Simulation summary

[r²SCAN] monoclinic KVMoO6 (Cc): enthalpy of formation = -2.34 eV/atom
[r²SCAN] tetragonal CuAlSi2As4 (I-42m), (102) surface: valence band maximum below the vacuum level = 4.99 eV
[r2SCAN+rVV10] wurtzite BeS: theoretical density = 2.37 g/cm³, energy relative to competing phases = 8 meV per atom, E_coh = 4.71 eV/atom [measured: BeS (ZnS type, F-43m): density = 2.36 g/cm³; BeS (zincblende, F-43m): cohesive energy = 200.8 kcal/mol]
[r2SCAN+U] tetragonal Na2BiNi2V3O12 (I41/acd): G = 52 GPa, Young's modulus (Y) = 134 GPa